Calculated properties

## tetragonal CaHfO3 (space group P4/mbm, No. 127)
r2SCAN shifted to the HSE06 gap results
onset of direct absorption at 1 per μm: 5.80 eV
calculated onset above band gap: 0.52 eV
onset of direct absorption at 10 per μm: 6.24 eV
direct absorption at 589 nm: 0.00 per μm
efficiency of an ideal solar cell 0.5 μm thick by direct absorption: 0.0 %

## tetragonal AuHf3Pd12 (space group P4/mmm, No. 123)
r2SCAN results
states at the Fermi level: 0.24 per eV per atom

## rhombohedral In2O6SnSr (space group R3, No. 146)
r2SCAN results
volume: 13.6 Å³ per atom

## cubic F12Hg4Ra (space group Im-3m, No. 229)
r2SCAN results
electrons per atom (filled shells, Hg 5d): 9.7
band centre from the Fermi level (filled shells, Hg 5d): -4.66 eV
electrons per atom (filled shells, F 2p): 5.7
band centre from the Fermi level (filled shells, F 2p): -2.67 eV

## orthorhombic Ag3Au2Sr3 (space group Cmcm, No. 63)
r2SCAN results
calculated band gap: 0.00 eV

## rhombohedral InS2Tl (space group R-3m, No. 166)
r2SCAN results
bulk over shear modulus: 2.11
longitudinal sound speed: 3.67 km/s
transverse sound speed: 1.98 km/s
mean sound speed: 2.21 km/s
Debye temperature: 227 K
minimum lattice thermal conductivity: 0.51 W/(m K)

## CaV2O6 (space group C222)
HSE06 results
calculated band gap: 4.07 eV

## trigonal Ba3Bi2MgO9 (space group P-3m1, No. 164)
r2SCAN results
absorption of a small sphere in water (400 to 700 nm): 6.1 μm²/μm³
absorption of a small sphere in water (700 to 1350 nm): 3.0 μm²/μm³